First-principles data

With optB88-vdW, we obtain for HgInTeI (space group P3m1) a computed band gap of 0.7 eV.